We ran GGA-PBE on Al3PN2(110) (Cmc21) (15.1 Å thick) and found that its ionization energy is 5.67 eV.

When InAlCTe(11-20) (R3m) (5.8 Å thick) is calculated with HSE06@PBE, the ionization energy is 5.15 eV.

We ran r²SCAN+rVV10 on the (110) surface of zircon-type LuVO4 (I41/amd) (5.0 Å film) and found that its ionization energy is 7.93 eV.

When ordered AlAs0.8Sb0.2(100) (I-4m2) (4.1 Å thick) is calculated with HSE, the ionization energy is 5.52 eV.

We ran HSE06@PBE on alpha-Ga2O3(10-11) (8.3 Å thick) and found that its ionization energy is 8.74 eV.

We ran r²SCAN+D4 on 3C-SiC(110) (6.2-Å-thick slab passivated with hydrogen) and found that its ionization energy is 5.37 eV.

When a nanosheet of In3Se2S is calculated with GGA-PBEsol (remark: doubtful), the ionization energy is 6.02 eV.

We ran LDA on rutile GeO2(101) (9.7 Å thick) and found that its ionization energy is 7.51 eV.

We ran PBE+D3(BJ) on a sheet of PbO (Pmn21) (4 layers) and found that its ionization energy is 4.56 eV.

We ran HSE on a film with its surfaces parallel to the (001) planes of ZrO2 (thickness ≈ 8 Å, Se substituted for the outermost O) and found that its ionization energy is 6.32 eV.

We ran HSE06@PBE on ordered Ge0.5Si0.5O2(110) (C2221) (5.1 Å thick) and found that its ionization energy is 9.83 eV.

We ran HSE on PNbS4(100) (I-4) (5.6 Å thick) (remark: doubtful: the cells may differ in a second way, such as a distortion that only some of them made, so their differences needn't come from the stated change) and found that its ionization energy is 6.54 eV.

We ran GGA-PBE on ordered InP0.5Sb0.5(11-20) (P3m1) (6.6 Å thick) and found that its ionization energy is 4.89 eV.

We ran GGA-PBEsol on HfSnO4(010) (P21/m) (7.0 Å thick) and found that its ionization energy is 7.22 eV.

We ran RPBE+D3 on a nanosheet of 4H-PbI2 (number of layers: 1) and found that its ionization energy is 6.25 eV.

We ran PBEsol+D3 on Ge2N2O(110) (Imm2) (8.8 Å thick) and found that its ionization energy is 6.79 eV.